First-principles data

ordered Hg0.75Mg0.125Zn0.125S0.75Se0.25 [Cm]
functional: r2SCAN meta-GGA
ρ_calc: 6.652 g/cm^3
mean nearest-neighbor separation: 2.482 Å
a: 13.63 Å
unit-cell parameter b: 8.363 Å
lattice parameter c: 9.897 Å
β angle of the conventional unit cell: 133.3 degrees

Si2CGe [P3m1], neutral Ge antisite on the C site (Ge_C), 36-atom cell, chemical potentials of the pure elements
functional: DFT (PBE)
defect formation enthalpy ΔH_f: -0.67 eV

ordered In0.75Ga0.25Se0.5S0.5 [P3m1], Cd replacing In (Cd_In) (next to 1 In and 3 S), 1 of 12 replaced
functional: PBE+D3(BJ)
remark: doubtful: the moment doesn't fit the electron count, so bands are partly filled on this k-mesh
total spin moment m_s of the cell: 0.554 Bohr magnetons
largest atomic spin magnetic moment: 0.026 Bohr magnetons

AlIn2N3 [Cmc21]
functional: DFT (PBE)
enthalpy of mixing ΔH_mix from the P63mc end members InN and AlN: 15.66 meV per atom